Computed values

Calculations on orthorhombic AuBiOTe (space group Cmme, no. 67) with HSE06 yield a cell volume per atom of 21.7 Å³ per atom.

With LDA, we obtain for cubic AlCu₄Hf (space group F-43m, no. 216) a cell volume per atom of 13.0 Å³ per atom.

Calculations on trigonal AlN₃PSb₃ (space group P3m1, no. 156) with r2SCAN yield a mean density of states in a window of roughly ±0.2 eV centred on EF of 0.127 states/eV per atom.

Calculations on cubic Ni₄ReSc (space group F-43m, no. 216) with PBEsol yield a mean density of states in a window of roughly ±0.2 eV centred on EF of 1.413 states/eV per atom, a spin polarization around the Fermi energy of 7.54 %, a Voigt–Reuss–Hill shear modulus of 64.97 GPa, an E_VRH of 177.0 GPa, a C11 of 330.4 GPa and a C12 of 155.8 GPa.

Calculations on Cu2GeSSe2 (space group Cmc21) (+2.4% biaxial strain in the (010) plane) with MACE-MPA-0 (machine-learned potential) (remark: without LO-TO splitting) yield a highest Γ-point phonon frequency of 285 cm⁻¹.

With HISS, we obtain for orthorhombic Ca₃O₄V (space group Cmmm, no. 65) (remark: not the ground state) a cell volume per atom of 12.7 Å³ per atom.

With PET-OMat-S (machine-learned potential), we obtain for orthorhombic Al₃AsGaN₃ (space group Amm2, no. 38) a cell volume per atom of 13.4 Å³ per atom.

With PBEsol, we obtain for trigonal Cd₃Hg₅S₆Se₂ (space group P3m1, no. 156) a softest optical mode frequency at q = 0 (negative if unstable) of 14.30 cm⁻¹.